Computed values

When HfPdNiAl [No. 187] is calculated with HSE06 (remark: doubtful: it includes the strain energy of another functional's geometry), the E_form is -0.80 eV per atom.
When CdGe2 [No. 166] is calculated with LDA, the E_form is 0.21 eV per atom.
We ran PBEsol on LaSc3As4Se4 [No. 6] (+1.5% (010) biaxial strain) and found that its E_strained − E_unstrained is 4.041 meV per atom and its average in-plane stress (tensile positive) is 2.113 GPa.
We ran PBEsol on Ti2Nb5 [No. 12] (remark: without LO-TO splitting) and found that its highest-frequency Γ mode without LO–TO splitting is 208 cm⁻¹.
When Mn3Pt4In [I4/mmm] is calculated with r2SCAN (remark: not the ground state), the DOS near EF (about ±0.2 eV) is 0.269 states/eV per atom, the spin polarization around the Fermi energy is -10.27 % and the maximum local spin moment is 4.085 Bohr magnetons.
We ran rSCAN on rhombohedral BaBiO3 (remark: doubtful: it includes the strain energy of another functional's geometry) and found that its E_form is -2.04 eV per atom.
We ran BEEF-vdW on GeGaSbSe [No. 156] and found that its hole effective mass mh* harmonically averaged over directions is 0.316 m_0, its elastic constant C11 is 71.42 GPa, its elastic constant C12 is 15.02 GPa, its elastic constant C13 is 6.86 GPa and its elastic constant C33 is 0.97 GPa.
We ran HSE06 on AgHF2 [No. 194] (+1.6% (0001) biaxial strain) and found that its effective mass of electrons is 0.60 m_0.
We ran PBEsol on ordered AlP0.5As0.5 [No. 166] (remark: doubtful) and found that its average ε∞ is 13.64 and its static refractive index n(0) averaged over directions is 3.694.
When Lu3ScSb4 [No. 221] (+3% [111] uniaxial strain, lateral dimensions fixed) is calculated with PBEsol (remark: doubtful), the absorption index k at 589 nm is 2.226.
We ran rev-vdW-DF2 on Hf2SnSSe5 [No. 156] (-2% (0001) biaxial strain) and found that its atomic volume is 24.2 Å³/atom.
We ran LDA on K2Au2HfTe4 [C222] and found that its strong-absorption onset (α = 10 μm⁻¹) is 1.523 eV, its reflectance R at λ = 589 nm is 38.26 %, its n(589 nm) is 3.397, its absorption index k at 589 nm is 1.636, its n(193 nm) is 1.560 and its absorption index k at 193 nm is 1.906.
When PtPd2Ni4 [No. 160] (NSP calculation) is calculated with PBEsol, the lattice parameter along the a axis is 2.640 Å, the unit-cell parameter c is 43.25 Å, the ρ is 12.26 g/cm^3 and the average nearest-neighbor distance ⟨dNN⟩ is 2.532 Å.
When HfSSe [No. 186] is calculated with HSE06, the theoretical minimum direct band gap is 2.404 eV and the hole effective mass mh* harmonically averaged over directions is 0.324 m_0.
When W3VS6Se2 [No. 156] (at 1 GPa) is calculated with LDA, the net magnetic moment μ is 0.05 μ_B/atom.
When NaCdCl3 [No. 148] is calculated with PBEsol, the GH is 9.70 GPa, the Hill Young's modulus EH is 26.22 GPa, the elastic constant C11 is 46.54 GPa, the elastic constant C12 is 27.16 GPa and the elastic constant C13 is 21.05 GPa.